{"compound": "β-Fe2PO5", "space_group": "I41/amd", "method": "DFT-r2SCAN", "remark": "not the ground state", "reflectance at 589 nm [%]": 8.008, "refractive index at 589 nm": 1.785, "imaginary part of the refractive index at 589 nm": 0.071, "refractive index at 193 nm": 1.676, "imaginary part of the refractive index at 193 nm": 0.598}
{"compound": "CoFeBi2O8", "space_group": "Cmmm", "system": "3 GPa", "method": "DFT-PBEsol", "remark": "doubtful: two programs disagree under PBEsol", "reflectance at 589 nm [%]": 39.50, "imaginary part of the refractive index at 589 nm": 2.021}
{"compound": "Hg4Se3S", "space_group": "P-1", "method": "r2SCAN+D4", "remark": "doubtful: the cells may differ in a second way, such as a distortion that only some of them made, so their differences needn't come from the stated change", "reflectance at 589 nm [%]": 30.16}
{"compound": "CrMn3Ni2", "space_group": "Amm2", "system": "ε_biax = +2.4% in the (001) plane", "method": "DFT-r2SCAN", "reflectance at 589 nm [%]": 71.60, "refractive index at 589 nm": 3.816, "refractive index at 193 nm": 0.873}
{"compound": "Pd3TeSSe4", "space_group": "P3m1", "method": "r2SCAN+D3(BJ)", "reflectance at 589 nm [%]": 71.01, "refractive index at 589 nm": 2.776, "imaginary part of the refractive index at 589 nm": 4.904, "refractive index at 193 nm": 1.470, "imaginary part of the refractive index at 193 nm": 0.932}
{"compound": "TiNi4Ag", "space_group": "F-43m", "system": "at 10 GPa", "method": "DFT-r2SCAN", "reflectance at 589 nm [%]": 61.76, "refractive index at 589 nm": 2.851, "imaginary part of the refractive index at 589 nm": 3.872, "refractive index at 193 nm": 1.002, "imaginary part of the refractive index at 193 nm": 1.957}
{"compound": "Ir2NiCuAl6", "space_group": "Amm2", "system": "5 GPa", "method": "DFT-PBEsol", "reflectance at 589 nm [%]": 44.38, "refractive index at 589 nm": 3.124, "imaginary part of the refractive index at 589 nm": 2.337, "refractive index at 193 nm": 1.903, "imaginary part of the refractive index at 193 nm": 2.425}
{"compound": "Ga4Al2N5P", "space_group": "Cm", "system": "2 GPa", "method": "DFT-PBEsol", "reflectance at 589 nm [%]": 22.34, "refractive index at 589 nm": 2.785, "imaginary part of the refractive index at 589 nm": 0.135, "refractive index at 193 nm": 2.712, "imaginary part of the refractive index at 193 nm": 1.956}
{"compound": "Ni2MoS2Se4", "space_group": "P3m1", "system": "on the lattice of V2MoS2Se4", "method": "r2SCAN+rVV10", "reflectance at 589 nm [%]": 32.56, "refractive index at 589 nm": 2.905, "imaginary part of the refractive index at 589 nm": 1.407, "refractive index at 193 nm": 1.467, "imaginary part of the refractive index at 193 nm": 1.899}
{"compound": "Mo2Al3", "space_group": "I4/mmm", "system": "3 GPa", "method": "DFT-PBEsol", "reflectance at 589 nm [%]": 56.23, "refractive index at 589 nm": 3.038, "imaginary part of the refractive index at 589 nm": 3.385, "refractive index at 193 nm": 1.904, "imaginary part of the refractive index at 193 nm": 3.019}
{"compound": "TiIr", "space_group": "Pmma", "method": "DFT-PBEsol", "reflectance at 589 nm [%]": 57.27, "refractive index at 193 nm": 1.076}
{"compound": "HfMo2CrN4", "space_group": "P3m1", "method": "SCAN", "remark": "doubtful", "reflectance at 589 nm [%]": 65.23, "refractive index at 589 nm": 2.628, "imaginary part of the refractive index at 589 nm": 4.132, "refractive index at 193 nm": 2.314, "imaginary part of the refractive index at 193 nm": 1.711}
{"compound": "Hf7Si", "space_group": "I4/mmm", "method": "DFT-PBEsol", "reflectance at 589 nm [%]": 57.67, "refractive index at 589 nm": 2.905, "refractive index at 193 nm": 1.194, "imaginary part of the refractive index at 193 nm": 2.405}
{"compound": "KAu2PO4", "space_group": "I-42m", "method": "DFT-r2SCAN", "reflectance at 589 nm [%]": 14.51, "refractive index at 589 nm": 2.182, "imaginary part of the refractive index at 589 nm": 0.291, "refractive index at 193 nm": 2.034, "imaginary part of the refractive index at 193 nm": 0.781}
{"compound": "HgSn2Se3", "space_group": "I4/mmm", "method": "DFT (LDA)", "reflectance at 589 nm [%]": 58.30, "refractive index at 589 nm": 3.715, "imaginary part of the refractive index at 589 nm": 3.662, "refractive index at 193 nm": 1.157, "imaginary part of the refractive index at 193 nm": 1.581}
{"compound": "AlBiO3", "space_group": "C2/m", "system": "-2% biaxial strain in the (001) plane", "method": "HSE06+BSE", "reflectance at 589 nm [%]": 17.56, "refractive index at 589 nm": 2.443}
{"compound": "SnGe3Se3Te", "space_group": "Amm2", "system": "ε_biax = +2% in the (100) plane", "method": "DFT-PBEsol", "reflectance at 589 nm [%]": 70.60, "refractive index at 589 nm": 4.137, "imaginary part of the refractive index at 589 nm": 5.468, "refractive index at 193 nm": 1.155, "imaginary part of the refractive index at 193 nm": 2.012}
{"compound": "BaSrLaBiO6", "space_group": "Cm", "method": "G0W0+BSE", "reflectance at 589 nm [%]": 12.79, "refractive index at 589 nm": 2.114}
{"compound": "V3SnO8", "space_group": "P2", "method": "rMS-RPBEl", "reflectance at 589 nm [%]": 15.73, "refractive index at 589 nm": 2.306, "imaginary part of the refractive index at 589 nm": 0.126, "refractive index at 193 nm": 2.157, "imaginary part of the refractive index at 193 nm": 1.378}
{"compound": "Zn3GeS2Se2", "space_group": "Cmmm", "method": "DFT-PBEsol", "reflectance at 589 nm [%]": 39.34, "refractive index at 589 nm": 3.509, "imaginary part of the refractive index at 589 nm": 1.675, "refractive index at 193 nm": 1.151, "imaginary part of the refractive index at 193 nm": 2.071}
{"compound": "Pd12AuIn3", "space_group": "P4/mmm", "method": "DFT-r2SCAN", "reflectance at 589 nm [%]": 61.06, "refractive index at 589 nm": 2.381, "imaginary part of the refractive index at 589 nm": 3.609, "refractive index at 193 nm": 1.228, "imaginary part of the refractive index at 193 nm": 1.445}
{"compound": "In2Al2SbAs3", "space_group": "Cmmm", "method": "r2SCAN+rVV10", "reflectance at 589 nm [%]": 51.63, "refractive index at 589 nm": 4.928, "refractive index at 193 nm": 1.083, "imaginary part of the refractive index at 193 nm": 2.280}
{"compound": "SrCoHgGa2", "space_group": "P4/mmm", "method": "DFT (LDA)", "reflectance at 589 nm [%]": 54.48, "imaginary part of the refractive index at 589 nm": 3.134, "refractive index at 193 nm": 0.991, "imaginary part of the refractive index at 193 nm": 1.871}
{"compound": "CaHgGe", "space_group": "P4/nmm", "method": "DFT-r2SCAN", "reflectance at 589 nm [%]": 58.95, "imaginary part of the refractive index at 589 nm": 3.641, "refractive index at 193 nm": 1.022, "imaginary part of the refractive index at 193 nm": 1.677}